First-principles data

Calculations on SiF2I* dissociation to SiFI* and F* on C54-phase TiSi2(131) with mixed Si/Ti termination (indexed with a < b < c) with rev-vdW-DF2 yield a d(F–Si) at the transition state for the bond being cleaved of 2.15 Å, a magnitude of the imaginary vibrational wavenumber at the saddle point, slab kept rigid of 166 cm⁻¹, a net charge on the adsorbate at the saddle point (Bader partitioning) of -0.81 e and a zero-point energy contribution to the forward activation barrier of -0.02 eV.
With rev-vdW-DF2, we obtain for the elementary step SiHF* → SiH* + F* on Si-terminated MoSi2(10-11) (hexagonal phase) a d(F–Si) at the transition state for the bond being cleaved of 1.86 Å, a magnitude of the imaginary vibrational wavenumber at the saddle point, slab kept rigid of 126 cm⁻¹, a net charge on the adsorbate at the saddle point (Bader partitioning) of -0.42 e and a zero-point energy contribution to the forward activation barrier of -0.02 eV.
With rev-vdW-DF2, we obtain for SiClF2(ads) → SiClF(ads) + F(ads) on Ni-terminated δ-Ni2Si(100) (axes b < a < c) a d(F–Si) at the transition state for the bond being cleaved of 2.45 Å, a magnitude of the imaginary vibrational wavenumber at the saddle point, slab kept rigid of 100 cm⁻¹, a net charge on the adsorbate at the saddle point (Bader partitioning) of -0.61 e and a zero-point energy contribution to the forward activation barrier of -0.04 eV.